According to r2SCAN+rVV10//rev-vdW-DF2, COOH* on Rh(111) bearing 2.5 pre-adsorbed N,N′-dimethylacetamidinate (Me-amd) ligands per nm² (1.57 nm² cell, Me-amd: N,N'-dimethylacetamidinate) (remark: the same calculation in rev-vdW-DF2 missed its lab check on clean surfaces; the slab's lower magnetic state isn't used) has a formation energy (against H2O(g), CH4(g) and H2(g)) of 0.89 eV.
According to r²SCAN, monolayer SnGeSeTe in the SnS structure (Ge, Se above, Sn, Te below) (in a form that is relaxed from a start with the two planes slid opposite ways, and the metals close together between the chalcogens, on the polar form's lattice) (remark: not checked against measurements; the gap closes away from the polar form, so it's sensitive to the k-mesh) has an energy relative to the polar form of -116.45 meV per 4-atom cell.
At the RPBE on rescaled r2SCAN geometries level, Ta2Si in I4/mcm, tetragonal shows a bulk density of states at the Fermi level of 0.529 states/(eV atom).
At the LAK on r2SCAN geometries level, N-doped ZnSe (F-43m, 6.25% of Se sites substituted, 1.4×10²¹ cm⁻³) (periodic dopants in charge state q = 0, undoped lattice parameters from r2SCAN, w/o SOC) (remark: the same calculation in HSE06 missed its lab check) shows a rise of the absorption edge (undoped host with as many holes in rigid bands) of 0.414 eV, an optical effective mass (undoped host with as many holes in rigid bands) of 0.741 m_e and a unscreened plasma energy (undoped host with as many holes in rigid bands) of 1.60 eV.
According to r2SCAN on r2SCAN+rVV10 geometries, a surface W atom (bonded to O and 10 W, and to F of the adsorbate; 1.2 Å below the adsorbate-free surface's top heavy atom; one of 3 alike) beside reacted MoF6 (split into F5Mo (on O and W) and F (on W)) on W(110), with half a layer of O in threefold hollows (2×1) (coverage 0.88 per nm²) (remark: other products may be lower) has a Bader charge of W (ground state) of 0.65 e, a Bader charge of W (with the core hole, counting its charge) of 0.11 e and a range of the initial-state W 4f7/2 shifts over the like atoms (highest less lowest) of 0.15 eV.
At the optB88-vdW//rev-vdW-DF2 level, CCO adsorbed on the Al/Cu-terminated (001) surface of η2-CuAl, indexed with b < c < a (remark: the same calculation in rev-vdW-DF2 missed its lab check) shows a formation energy (against CH4(g), H2O(g) and H2(g)) of 2.90 eV.
At the r²SCAN level, CeO2 in Fm-3m, cubic (fluorite structure, (001)[110] shear, other stress components relaxed) (remark: past the first instability in r2SCAN) shows a lowest phonon frequency (over a small supercell's wavevectors without the translations, negative if imaginary, at 21% shear strain) of -0.59 THz.
At the rev-vdW-DF2 level, the band of the umbrella of SiH3 bonded to O (mixed with the antisymmetric deformation of SiH3 bonded to O; one mode per cell) at the reacting site after the step O-H* + SiH3(NiPr2) → O-SiH3* + HNiPr2 on OH-terminated amorphous InGaZnO4 (6.9 OH nm⁻²) (A_cell = 1.2 nm²) (remark: such values missed their lab check in r2SCAN+rVV10; one small patch, and a learned potential made the glass; the product may have lower forms) shows a harmonic wavenumber of 946 cm-1.
At the LC-ωPBE-D3(BJ)/SMD//B3LYP-D4 level, the reaction of H3O⁺(aq) with the ZrO2 model cluster Zr(OH)3-OZr(OH)3 that hydrolyzes the Zr–O bond (with 1 more explicit water and 1 M etchant, by hydrolysis) (remark: this method missed its lab check; a structure keeps a stray imaginary mode; includes the metal's uptake of water; the metal may hold too few waters; with so few waters the separated reactants lie too high, so the etchant seems too reactive; forms with a further bridge, which can be much lower, were left out) shows a Gibbs energy of the reactant complex relative to the separated reactants (25 °C) of -73.2 kJ/mol.
At the r2SCAN+rVV10 level, silicon dangling bond backed by one germanium, one oxygen and one silicon atom near the interface of HfO2/SiO2 on Si0.75Ge0.25(001) strained to the silicon lattice (0.6 Å into the Si0.75Ge0.25 from interface 1, the upper (001) face of Si0.75Ge0.25 against SiO2, total charge 0, reaction: Si• + H2 → Si-H + H) (remark: one path at one site in one model; the same calculation in HSE06 missed its lab check) shows a reaction energy from separated reactants to separated products of 1.10 eV.
According to harmonic transition-state theory on optB88-vdW//rev-vdW-DF2, the reaction RuO(cymene)* → RuO* + cymene* on Ru(10-11) (cymene: p-cymene) (remark: the same calculation in rev-vdW-DF2 missed its lab check on barriers; an adsorbate's ring lies on the surface, and has nearly left its metal; the barrier may be far too high, as the path may not begin at the reactant's lowest pose) has a log10 of the forward rate constant in s⁻¹ (200 °C) of 5.3, a log10 of the forward rate constant in s⁻¹ (300 °C) of 6.7 and a log10 of the forward rate constant in s⁻¹ (400 °C) of 7.7.
According to r2SCAN on HSE06 geometries, a W substitutional on Hf adjacent to a Hf vacancy (W_Hf–V_Hf) in monoclinic HfO2 in P21/c, monoclinic (charge -1, spin 1/2, about C1 symmetry, nucleus: Hf with 7 O at 2.04 to 2.26 Å, 4.28 Å from the atom with the most spin) (remark: this charge is never the stable one) has a net spin on the atom (in its Voronoi cell) of 0.001 electrons.
According to PW6B95-D3(BJ)//ωB97X-D3(BJ), the gas-phase ligand-exchange reaction Sn(CH3)4 + BH3 → SnH(CH3)3 + BH2CH3 (remark: not checked against measurements) has a reaction enthalpy at 298 K of -33.5 kJ/mol.
At the r2SCAN+rVV10//rev-vdW-DF2 level, Ir(acac)(CO)2(ads) → Ir(CO)2(ads) + acac(ads) on Ir(211) at a precoverage of 2.2 Si nm⁻² (1.82 nm² cell, acac: acetylacetonate) (remark: the same calculation in rev-vdW-DF2 missed its lab check on clean surfaces' barriers; the saddle has no imaginary mode on a rigid slab) shows an activation barrier from the adsorbed reactant of 0.73 eV and an energy of the transition state relative to the gas-phase reactant of -3.30 eV.
According to RPBE-D3//r2SCAN+rVV10, Pt(MeCp)Me3 adsorbed on Si(111), with one Cl on each top Si atom (molecular adsorbate, areal density 0.87 nm⁻²) (remark: not checked against measurements) has an adsorption energy (negative if bound) of -0.48 eV.
At the GGA-PBEsol level, the [010]-oriented step edge on the (100) face of Cu in Fm-3m, cubic (no reconstruction, monolayer-high) (remark: not checked against measurements; not resolved from the numerical error) shows a step-step repulsion coefficient A (in an energy per length of A/w² for terraces of width w) of 91 meV Å.
At the DD-PBE0 on HSE06 geometries level, Ge on Si's site next to Ge on Si's site in beta-Si3N4 in P63/m (charge -1, spin 1/2, about C1 symmetry, nucleus: Ge with 4 N at 1.81 to 1.83 Å, part of the defect, 3.2 Å from the atom with the most spin) (remark: this charge is never the stable one; the isotropic part lacks core polarization) shows an isotropic ⁷³Ge hyperfine coupling a of 0.01 MHz and an axial ⁷³Ge hyperfine coupling b (A∥ = a + 2b) of -0.15 MHz.
At the PBEsol on HSE06 geometries level, a N antisite on the B site adjacent to an O substitutional on N (N_B–O_N) in h-BN in P63/mmc, hexagonal (experimental lattice parameters, q = 0, S = 1/2, approximately Cs symmetry) shows a net spin on all the B atoms of 0.19 electrons, a net spin on all the N atoms of 0.78 electrons and a net spin on all the O atoms of 0.03 electrons.
At the ωB97M-V//ωB97X-D3(BJ) level, the gas-phase protolysis ScBr2Cl + HCl → ScBrCl2 + HBr (remark: this method missed its lab check on transition metals' reaction enthalpies) shows a reaction enthalpy at 298 K of -0.1 kJ/mol, a Gibbs energy of reaction at 100 °C and 1 bar of -1.1 kJ/mol, a Gibbs energy of reaction at 200 °C and 1 bar of -1.5 kJ/mol, a Gibbs energy of reaction at 300 °C and 1 bar of -1.9 kJ/mol and a Gibbs energy of reaction at 400 °C and 1 bar of -2.3 kJ/mol.
According to RPBE//rev-vdW-DF2, the reaction Co(iPr-dad)2* → Co(CH3CH(CH3)NCHCNCH(CH3)CH3)(iPr-dad)* + H* on Si-terminated CoSi2(111) precovered with 4.0 I per nm² (1.49 nm² cell, iPr-dad: 1,4-diisopropyl-1,4-diazabutadiene) has an energy of the transition state relative to the gas-phase reactant of 2.51 eV and an energy of the transition state less that on the clean surface, both relative to the gas of 1.16 eV.
At the r2SCAN+rVV10 level, Ruddlesden-Popper Sr5Ti4O13 with 2 Sr replaced by Pb per 2 formula units (lowest-energy ordering found, relaxed to zero stress, SG P-1, in-plane axes of the ideal Ruddlesden-Popper cell labeled a ≤ b) (remark: this method missed its lab check) shows a soft-mode frequency along a of 53 cm-1, a soft-mode frequency along b of 59 cm-1, a soft-mode frequency along c of 66 cm-1, a soft-mode share of the ionic permittivity along a of 0.16, a soft-mode share of the ionic permittivity along b of 0.11 and a soft-mode share of the ionic permittivity along c of 0.35.
At the HSE06 on r2SCAN geometries level, an O atom (bonded to 1 Ga and 2 Zn; 2.71 Å from the defect) at an O vacancy with one H 2.3 Å away (charge -1; as H on metal; the missing O was bonded to 2 Ga and 1 Zn; the metals nearest to the vacant site are Ga at 1.6 Å, Ga at 1.8 Å, Zn at 2.5 Å, Zn at 2.9 Å and Zn at 3.3 Å) in amorphous ternary oxide containing gallium and zinc in a mole ratio of 1 to 5 (remark: such values missed their lab check; a learned potential made the glass; metals trap two of the electrons, and in HSE06 such forms are almost never as stable as charge +1) shows a quadrupole coupling C_Q of ¹⁷O of 5.62 MHz.
According to HSE, an O vacancy near the interface of orthorhombic HfO2(100) on amorphous Al2O3 (4.6 Å into the orthorhombic HfO2 from interface 2, at a site bonded to 3 Hf) (remark: one site in one model) has a net spin moment (charge state -2) of 0.00 μB and a shortest distance across the vacancy, Hf-Hf (charge state -2) of 3.09 Å.
According to HSE06+D3(BJ), the hydrogen interstitial (H_i) in the vicinity of the monolayer MoS2/a-Al2O3 interface (distance to interface 1 = 1.0 Å, in a-Al2O3, CN(O) = 1 at q = +1, CN(S) = 1 at q = -1) (remark: one site in one model) has a net spin moment (charge state +1) of 0.00 μB, a length of the H atom's shortest bond, to O (charge state +1) of 0.966 Å and an intrinsic atomic orbital (IAO) charge of the H atom (charge state +1) of 0.40 e.